Relaxed structures from a DFT study of the etch step CF4(g) → CF3 (on 2 Ru) + F (on 1 Al and 1 Ru) (CF4 breaking its C-F bond) on bare RuAl(110)

They can include metastable forms and reference structures, such as a clean host or a free molecule. Learned potentials proposed many of the starting structures, and made any amorphous part.

A slab (Al32CF4Ru32, net moment 0.1 μB), relaxed in r2SCAN+rVV10 with the first 32 atoms held:
69
Lattice="11.9071 0 0 -5.9535 8.4196 0 0 0 25" pbc="T T F"
Al 1.488 0 6
Al 4.465 0 6
Al 7.442 0 6
Al 10.419 0 6
Ru 0 2.105 6
Ru 2.977 2.105 6
Ru 5.954 2.105 6
Ru 8.93 2.105 6
Al -1.488 4.21 6
Al 1.488 4.21 6
Al 4.465 4.21 6
Al 7.442 4.21 6
Ru -2.977 6.315 6
Ru 0 6.315 6
Ru 2.977 6.315 6
Ru 5.954 6.315 6
Ru 0 0 8.105
Ru 2.977 0 8.105
Ru 5.954 0 8.105
Ru 8.93 0 8.105
Al -1.488 2.105 8.105
Al 1.488 2.105 8.105
Al 4.465 2.105 8.105
Al 7.442 2.105 8.105
Ru -2.977 4.21 8.105
Ru 0 4.21 8.105
Ru 2.977 4.21 8.105
Ru 5.954 4.21 8.105
Al -4.465 6.315 8.105
Al -1.488 6.315 8.105
Al 1.488 6.315 8.105
Al 4.465 6.315 8.105
Al 1.489 0 10.191
Al 4.464 0 10.19
Al 7.443 0.001 10.19
Al 10.419 0 10.19
Ru -0.002 2.106 10.191
Ru 2.978 2.107 10.191
Ru 5.954 2.105 10.194
Ru 8.931 2.106 10.194
Al -1.485 4.21 10.195
Al 1.488 4.21 10.194
Al 4.464 4.21 10.194
Al 7.442 4.21 10.19
Ru -2.977 6.313 10.193
Ru 0 6.315 10.191
Ru 2.978 6.314 10.191
Ru 5.954 6.314 10.193
Ru 5.952 0.001 12.292
Ru 8.932 0.002 12.293
Al -1.486 2.107 12.283
Al 1.489 2.097 12.268
Al 4.464 2.106 12.282
Al 7.441 2.103 12.284
Ru 0.004 4.209 12.301
Ru 2.973 4.209 12.301
Ru 5.956 4.21 12.294
Ru 8.927 4.209 12.293
Al -4.465 6.316 12.284
Al -1.487 6.312 12.281
Al 1.489 6.321 12.271
Al 4.464 6.313 12.281
Ru -2.974 8.417 12.293
Ru 5.952 8.416 12.29
F 0.41 4.438 15.423
F 2.578 4.369 15.427
F 1.434 2.575 15.823
C 1.476 3.886 15.989
F 1.483 4.171 17.279

A slab (Al32CF4Ru32, net moment 0.1 μB), relaxed in r2SCAN+rVV10 with the first 32 atoms held:
69
Lattice="11.9071 0 0 -5.9535 8.4196 0 0 0 25" pbc="T T F"
Al 1.488 0 6
Al 4.465 0 6
Al 7.442 0 6
Al 10.419 0 6
Ru 0 2.105 6
Ru 2.977 2.105 6
Ru 5.954 2.105 6
Ru 8.93 2.105 6
Al -1.488 4.21 6
Al 1.488 4.21 6
Al 4.465 4.21 6
Al 7.442 4.21 6
Ru -2.977 6.315 6
Ru 0 6.315 6
Ru 2.977 6.315 6
Ru 5.954 6.315 6
Ru 0 0 8.105
Ru 2.977 0 8.105
Ru 5.954 0 8.105
Ru 8.93 0 8.105
Al -1.488 2.105 8.105
Al 1.488 2.105 8.105
Al 4.465 2.105 8.105
Al 7.442 2.105 8.105
Ru -2.977 4.21 8.105
Ru 0 4.21 8.105
Ru 2.977 4.21 8.105
Ru 5.954 4.21 8.105
Al -4.465 6.315 8.105
Al -1.488 6.315 8.105
Al 1.488 6.315 8.105
Al 4.465 6.315 8.105
Al 1.49 0 10.19
Al 4.463 0.001 10.191
Al 7.444 0.001 10.19
Al 10.418 0.001 10.191
Ru 0 2.106 10.193
Ru 2.976 2.108 10.194
Ru 5.953 2.104 10.192
Ru 8.933 2.107 10.193
Al -1.487 4.21 10.19
Al 1.487 4.21 10.189
Al 4.469 4.21 10.195
Al 7.439 4.21 10.195
Ru -2.976 6.313 10.192
Ru 0.001 6.316 10.194
Ru 2.977 6.314 10.194
Ru 5.953 6.316 10.192
Ru 2.977 -0.001 12.296
Ru 5.954 0.002 12.291
Ru 8.93 0 12.295
Al -1.486 2.102 12.285
Al 1.488 2.103 12.283
Al 4.464 2.105 12.282
Al 7.442 2.103 12.275
Ru -2.971 4.208 12.291
Ru 0 4.209 12.294
Ru 2.971 4.21 12.291
Ru 5.954 4.209 12.306
Al -4.464 6.314 12.276
Al -1.487 6.317 12.283
Al 1.487 6.316 12.285
Al 4.464 6.315 12.281
Ru -5.951 8.417 12.292
F 6.014 4.182 15.339
F 7.889 5.195 15.721
F 7.804 3.034 15.753
C 7.146 4.147 16.036
F 6.862 4.177 17.326

A slab (Al32CF4Ru32), relaxed in r2SCAN+rVV10 with the first 32 atoms held:
69
Lattice="11.9071 0 0 -5.9535 8.4196 0 0 0 25" pbc="T T F"
Al 1.488 0 6
Al 4.465 0 6
Al 7.442 0 6
Al 10.419 0 6
Ru 0 2.105 6
Ru 2.977 2.105 6
Ru 5.954 2.105 6
Ru 8.93 2.105 6
Al -1.488 4.21 6
Al 1.488 4.21 6
Al 4.465 4.21 6
Al 7.442 4.21 6
Ru -2.977 6.315 6
Ru 0 6.315 6
Ru 2.977 6.315 6
Ru 5.954 6.315 6
Ru 0 0 8.105
Ru 2.977 0 8.105
Ru 5.954 0 8.105
Ru 8.93 0 8.105
Al -1.488 2.105 8.105
Al 1.488 2.105 8.105
Al 4.465 2.105 8.105
Al 7.442 2.105 8.105
Ru -2.977 4.21 8.105
Ru 0 4.21 8.105
Ru 2.977 4.21 8.105
Ru 5.954 4.21 8.105
Al -4.465 6.315 8.105
Al -1.488 6.315 8.105
Al 1.488 6.315 8.105
Al 4.465 6.315 8.105
Al 1.487 0 10.193
Al 4.466 0 10.19
Al 7.441 0 10.189
Al 10.42 0 10.192
Ru 0 2.104 10.194
Ru 2.977 2.104 10.194
Ru 5.954 2.105 10.193
Ru 8.93 2.104 10.194
Al -1.489 4.209 10.19
Al 1.489 4.209 10.19
Al 4.464 4.21 10.19
Al 7.443 4.21 10.19
Ru -2.976 6.316 10.193
Ru 0 6.314 10.194
Ru 2.976 6.315 10.193
Ru 5.953 6.315 10.193
Ru 0 0.004 12.298
Ru 2.981 0 12.291
Ru 5.954 0 12.293
Ru 8.926 0 12.289
Al -1.49 2.107 12.283
Al 1.491 2.107 12.282
Al 4.466 2.106 12.283
Al 7.442 2.106 12.283
Ru -2.978 4.211 12.294
Ru 0 4.21 12.29
Ru 2.978 4.211 12.294
Ru 5.954 4.21 12.291
Al -4.464 6.315 12.28
Al -1.488 6.314 12.283
Al 1.488 6.314 12.283
Al 4.464 6.314 12.279
F 5.91 8.075 15.238
C 5.893 8.142 16.567
F 0.213 0.958 16.944
F 4.694 7.796 17.003
F -5.105 7.314 17.053
